* thermal Ru ALD on Ru(0001) (Ru(CH₂CHCH₂)₂(COD)/purge/(CH₃)₃CNH₂/purge), doses: 10 Pa for 2 s then 100 Pa for 10 s, with 5 s purges, cod: 1,5-cyclooctadiene: a mean-field microkinetic model on rev-vdW-DF2 (worse than guessing on published processes) (remark: this model missed its lab check; the model has no sink for the precursor's carbon, so any that stays limits growth; no growth of Ru, with solid C favoured; that may be false, as this functional puts deposition too far uphill) net Ru GPC at 100 °C 0.00 atoms/nm², net Ru GPC at 200 °C 0.00 atoms/nm², net Ru GPC at 300 °C 0.00 atoms/nm², net Ru GPC at 400 °C 0.00 atoms/nm²